Calculated properties

CaO6RuSrZr (Pmmm); SevenNet-0 (machine-learned potential); formation energy -2.43 eV/atom